We ran PET-OMat-S (machine-learned potential) on gamma-Fe2SiO4 [Fd-3m] (+3% biaxial strain in the (001) plane, other dimensions held) and found that its strain energy per atom is 17.82 meV atom⁻¹ and its avg. in-plane stress (+ = tension) is 8.373 GPa. We ran MACE-MPA-0+D3(BJ) (machine-learned potential) on WMoS3Te [P3m1] (+1.6% biaxial (0001) strain at constant perpendicular cell length) and found that its strain energy per atom is 7.582 meV atom⁻¹ and its avg. in-plane stress (+ = tension) is 3.803 GPa. When InGa2AlO6 [Cm] ((001) biaxial strain, ε = +1.5%) is calculated with GGA-PBEsol, the strain energy per atom is 4.566 meV atom⁻¹ and the avg. in-plane stress (+ = tension) is 4.556 GPa. When CdMnO2 [C2/m] (uniaxial strain ∥ [100]: +1.6%, transverse dimensions constant) is calculated with PBE+U (remark: doubtful), the strain energy per atom is 2.085 meV atom⁻¹ and the σ (uniaxial, tension positive) is 3.322 GPa. We ran GGA-PBEsol on PdNiSi2 [Pmc2_1] (-1% [001] uniaxial strain) (remark: doubtful) and found that its strain energy per atom is 0.938 meV atom⁻¹. We ran GFN1-xTB (tight binding) on SiGe [Cm] (-1% biaxial strain in the (010) plane) and found that its strain energy per atom is 2.188 meV atom⁻¹ and its avg. in-plane stress (+ = tension) is -1.524 GPa. We ran GGA-PBE on a sheet of BN (boron nitride) (biaxial in-plane strain ε = -0.75%) and found that its strain energy per atom is 3.957 meV atom⁻¹ and its average in-plane stress (tensile positive) is -2.767 N/m. We ran GGA-PBE on Ti3N2O3 [Cm] (-1% biaxial strain in the (010) plane) and found that its strain energy per atom is 2.252 meV atom⁻¹ and its avg. in-plane stress (+ = tension) is -2.925 GPa. When ScInAlGaO6 [R3] ((0001) biaxial strain, ε = -2.25%) is calculated with GGA-PBEsol, the strain energy per atom is 14.61 meV atom⁻¹. We ran SevenNet-0 (machine-learned potential) on La2YLuO6 [Pm] (-1.2% [010] uniaxial strain) and found that its strain energy per atom is 0.495 meV atom⁻¹ and its σ (uniaxial, tension positive) is -0.811 GPa. When KO3Br [R3m] (+0.8% [1-100] uniaxial strain) is calculated with GGA-PBE, the strain energy per atom is 0.056 meV atom⁻¹ and the σ (uniaxial, tension positive) is 0.227 GPa. We ran GGA-PBEsol on a sheet of GaTe (gallium(II) telluride) (+1% in-plane uniaxial strain perpendicular to the shortest lattice vector) and found that its strain energy per atom is 0.413 meV atom⁻¹ and its in-plane uniaxial stress (+ tensile, − compressive) is 0.515 N/m. When Mg2CdZnO4 [Pm] (+1.12% shear deformation between [001] and [010]) is calculated with PET-MAD-S 1.6 (machine-learned potential), the strain energy per atom is 0.175 meV atom⁻¹ and the shear stress is 0.378 GPa. We ran SevenNet-l3i5 (machine-learned potential) on Ge2Bi2Te5 [Cm] (-3% [010] uniaxial strain) and found that its strain energy per atom is 9.889 meV atom⁻¹ and its σ (uniaxial, tension positive) is -3.236 GPa. When HfZrTiSiO8 [P2] (+2% biaxial strain in the (100) plane) is calculated with DFT-LDA, the strain energy per atom is 6.519 meV atom⁻¹ and the avg. in-plane stress (+ = tension) is 4.458 GPa. We ran GGA-PBEsol on Ba2HfPbO6 [P4/mmm] (+1.5% biaxial (001) strain at constant perpendicular cell length) and found that its strain energy per atom is 6.678 meV atom⁻¹ and its avg. in-plane stress (+ = tension) is 4.967 GPa.